DFT results

When Zr5Si2Te in No. 140 is calculated with r²SCAN, the formation energy per atom is -0.91 eV/atom.
We ran r2SCAN+rVV10 on Ag3Po2Cl2 in No. 12 and found that its formation energy per atom is -0.32 eV/atom.